DFT results

* amorphous InGaZnO4 cooled from the melt at 3 K/ps, O atom (bonded to 1 Ga and 3 Zn; 2.73 Å from the defect) at interstitial H (charge -1; as H on metal; nearest metals Ga at 1.7 Å, Zn at 1.8 Å, Ga at 2.5 Å, In at 2.9 Å and In at 3.2 Å): LAK on r2SCAN geometries (remark: such values missed their lab check; a learned potential made the glass; usually not the lowest form at this charge) quadrupole coupling C_Q of ¹⁷O -3.15 MHz